First-principles data

Q: What does r2SCAN+rVV10 give for the reaction Ru(C6H6)(chd) → Ru(C6H6)* + chd (Ru(C6H6)(chd) = (benzene)(1,3-cyclohexadiene)ruthenium) at a full inhibitor layer of bis(dimethylamino)dimethylsilane (bound by SiMe2(NMe2)2 + H* → SiC4H12N* + C2H7N; 2.1 per nm²), less one molecule per cell, on a-SiO2 with a surface OH coverage of 4.1 per nm² (1.45 nm² cell) (remark: not checked against measurements; one patch of a glass that a learned potential made; other bonds change too; the reference layer relaxed to a lower form; the slab has a lower form)?
A: The ΔE_rxn (separated reactants → separated products) is 1.52 eV.